First-principles data

revPBE+D3 gives Pt a Pt spin magnetic moment ms of 0.00 μ_B.